## Sr3Ce(CO3)3(PO4) (space group R3m)
r2SCAN+U results
μ_0M_s: 0.043 T

## Ti2FeCo3 (space group R-3m)
r2SCAN results
μ_0M_s: 0.71 T
spin polarization at the Fermi level: -45 %

## Ti5MnGa2 intermetallic (space group I4/mmm)
r2SCAN results
μ_0M_s: 0.19 T
spin polarization at the Fermi level: 19 %

## potassium thallium chromium chloride K2TlCrCl8 (space group P2/m)
r2SCAN+U+rVV10 results
μ_0M_s: 0.11 T

## copper zinc tungsten oxide CuZn3W4O16 (space group P2)
r2SCAN results
μ_0M_s: 0.044 T

## V9Au2Al intermetallic (space group Pmmm)
r2SCAN results
μ_0M_s: 0.010 T
spin polarization at the Fermi level: 2 %

## K4UPu3O12 (space group Immm)
r2SCAN results
μ_0M_s: 0.37 T

## MoPd3Pt4 intermetallic (space group I4/mmm)
r2SCAN results
μ_0M_s: 0.046 T
spin polarization at the Fermi level: 13 %

## Rb2NaVI6 (space group C2/m)
r2SCAN+U+rVV10 results
μ_0M_s: 0.059 T

## BaZnCoF6 (space group C2/c)
r2SCAN+U results
μ_0M_s: 0.25 T

## NaMoF6 (space group C2/m)
r2SCAN+U results
μ_0M_s: 0.088 T

## strontium neptunium plutonium oxide Sr2NpPuO6 (space group P21/c)
r2SCAN results
μ_0M_s: 0.52 T